Computed values

When AlBiSbO6 (No. 163) is calculated with r²SCAN, the interband imaginary permittivity ε″ at 0.5 eV is 0.04, the interband imaginary permittivity ε″ at 0.75 eV is 0.01, the interband imaginary permittivity ε″ at 1 eV is 0.05, the interband imaginary permittivity ε″ at 1.25 eV is 0.83, the interband imaginary permittivity ε″ at 1.5 eV is 1.2 and the interband imaginary permittivity ε″ at 2 eV is 1.2.
We ran r²SCAN on ZnCuPtZr (No. 216) and found that its minimum Pt–Zn interatomic distance is 2.73 Å and its minimum Zr–Cu interatomic distance is 2.73 Å.
When MnCoGe (Pnma) is calculated with r²SCAN, the electric field gradient (EFG) V_zz at manganese nuclei is -1.98 ×10²¹ V/m², the Mn-site field-gradient asymmetry parameter is 0.27, the magnitude of e²qQ/h at the Mn site is 15.8 MHz, the highest-frequency Mn NQR line is 4.67 MHz, the electric field gradient (EFG) V_zz at cobalt nuclei is -2.85 ×10²¹ V/m² and the Co-site field-gradient asymmetry parameter is 0.10.
We ran r²SCAN on U2AcK3O9 (No. 164) and found that its number of 6d electrons per uranium atom in filled states is 1.7, its uranium 6d band centre (filled states only, valence band top at zero) is -3.06 eV, its number of 5f electrons per uranium atom in filled states is 2.5, its uranium 5f band centre (filled states only, valence band top at zero) is -1.89 eV, its number of 2p electrons per oxygen atom in filled states is 4.6 and its oxygen 2p band centre (filled states only, valence band top at zero) is -1.91 eV.
When GaAu2Mg8 (No. 12) is calculated with r²SCAN, the number of 5d electrons per gold atom in filled states is 9.8, the centre of gravity of the occupied Au 5d states with respect to the Fermi energy is -5.34 eV, the number of 4s electrons per gallium atom in filled states is 1.7, the centre of gravity of the occupied Ga 4s states with respect to the Fermi energy is -6.38 eV, the number of 4p electrons per gallium atom in filled states is 3.9 and the centre of gravity of the occupied Ga 4p states with respect to the Fermi energy is -2.40 eV.
When KCaAsO4·8H2O (No. 38) is calculated with r2SCAN+rVV10, the magnitude of e²qQ/h at the Ca site is 1.62 MHz, the highest-frequency Ca NQR line is 0.341 MHz, the electric field gradient (EFG) V_zz at arsenic nuclei is 1.61 ×10²¹ V/m², the As-site field-gradient asymmetry parameter is 0.07, the magnitude of e²qQ/h at the As site is 12.1 MHz and the highest-frequency As NQR line is 6.04 MHz.
We ran r2SCAN+rVV10 shifted to the HSE06 gap on NbCa2Na3Se6 (No. 12) and found that its calculated excess of the optical onset over the energy gap is 0.27 eV, its direct-transition absorption onset at α = 10 × 10⁴ cm⁻¹ is 1.74 eV, its absorption coefficient at 589 nm from direct transitions is 33 per μm and its limiting efficiency of a 0.5-micrometre-thick solar cell based on the direct absorption spectrum is 25.5 %.
We ran r2SCAN+rVV10 on KSnSe3 (P-1) and found that its energy separation ΔE to the next valence band is 0.50 eV.